DFT-HSE06 predicts that a neutral In-on-Pd antisite in ZrPdIn2 in P4/mmm (32-atom cell) has an average DOS within approximately ±0.4 eV of the Fermi level of 0.325 states/eV per atom.
DFT-PBEsol predicts that a neutral C monovacancy in hexagonal Ti4AuGaC2 in No. 187 (cell size N_atoms = 32) (remark: doubtful: the average over energy may be far from the value at the Fermi level itself, and can even change the other way) has an average DOS within approximately ±0.4 eV of the Fermi level of 0.644 states/eV per atom.
DFT-PBEsol gives a Cl substitutional on C (site 1 of 4) in rhombohedral ordered Ta0.875Nb0.125C in No. 166 (doped with 4.17% chlorine) an average DOS within approximately ±0.4 eV of the Fermi level of 0.320 states/eV per atom.
DFT-r2SCAN predicts that neutral O in an interstitial position in tetragonal TiPt in No. 123 (cell size N_atoms = 32) has an average DOS within approximately ±0.4 eV of the Fermi level of 0.903 states/eV per atom.
DFT-PBEsol gives a Zn substitutional on Au in tetragonal Mg2RhAu in No. 123 (1 in every 8 substituted) an average DOS within approximately ±0.4 eV of the Fermi level of 0.311 states/eV per atom.
DFT (LDA) predicts that a Ca substitutional on Mg in monoclinic MgSc2CSn in No. 10 (1 in every 6 substituted) has an average DOS within approximately ±0.4 eV of the Fermi level of 0.222 states/eV per atom.
r²SCAN+SOC gives tetragonal Sr2Pd3ZnGa4 in No. 115 an average DOS within approximately ±0.4 eV of the Fermi level of 0.481 states/eV per atom.
DFT (LDA) gives orthorhombic Y3AlC3 in No. 51 an average DOS within approximately ±0.4 eV of the Fermi level of 0.320 states/eV per atom.
OFR2 gives tetragonal Nb8V in No. 139 an average DOS within approximately ±0.4 eV of the Fermi level of 1.445 states/eV per atom.
MS0 predicts that a neutral As interstitial in Ca2Cu2AsSb in P-6m2 (24-atom cell) has an average DOS within approximately ±0.4 eV of the Fermi level of 0.255 states/eV per atom.
MN15-L predicts that an Au substitutional on Pt (site 1 of 3) in rhombohedral Na3Pt10Si5 in No. 155 (1 in every 20 substituted) has an average DOS within approximately ±0.4 eV of the Fermi level of 0.286 states/eV per atom.
DFT-r2SCAN predicts that orthorhombic ScPtZn in No. 63 has an average DOS within approximately ±0.4 eV of the Fermi level of 0.457 states/eV per atom.
DFT-HSE06 predicts that ScNi4As2 in P42/mnm has an average DOS within approximately ±0.4 eV of the Fermi level of 0.487 states/eV per atom.
DFT (LDA) gives a neutral Mg monovacancy (8-fold site) in tetragonal Mg4Y5Ag in No. 123 (cell size N_atoms = 40) an average DOS within approximately ±0.4 eV of the Fermi level of 1.088 states/eV per atom.
r²SCAN+D3(BJ) gives a neutral Mg monovacancy (site 2 of 4) in tetragonal Mg9In2Sn in No. 123 (cell size N_atoms = 24) an average DOS within approximately ±0.4 eV of the Fermi level of 0.387 states/eV per atom.
DFT-PBEsol predicts that Sr6Ga9Al13Zn2 in C2 (middle pair) has an average DOS within approximately ±0.4 eV of the Fermi level of 0.258 states/eV per atom.